{"formula": "InGa3Sb4(11-20) slab", "sg": "R3m", "case": "d_slab = 11.2 Å", "xc": "PBE", "ionization energy [eV]": 4.5}